DFT results

1. diamond cubic Si, S substitutional neighboring C in an interstitial position, charge +1, spin 1/2, about Cs symmetry, nucleus: Si with 4 Si at 2.35 to 2.36 Å, 3.37 Å from the atom with the most spin, mean of 2 alike: HSE06 spin density integrated over the atom's Voronoi cell 0.035 electrons, s contribution to the site's PAW-sphere spin magnetisation 0.003 electrons, integrated p spin density inside the atomic PAW sphere 0.015 electrons, atomic d spin population ρ$_{d}$ (PAW sphere) 0.001 electrons
2. 4H-SiC [P63mc], B on C's site next to interstitial H, 4H polytype, charge -1, spin 1/2, on the quasi-cubic site of C, about Cs symmetry, nucleus: Si with 3 C at 1.89 to 1.91 Å and 1 B at 1.93 Å, 2.9 Å from the atom with the most spin, mean of 2 alike: HSE06 (remark: this charge is never the stable one) spin density integrated over the atom's Voronoi cell 0.050 electrons, s contribution to the site's PAW-sphere spin magnetisation 0.002 electrons, integrated p spin density inside the atomic PAW sphere 0.009 electrons, atomic d spin population ρ$_{d}$ (PAW sphere) 0.008 electrons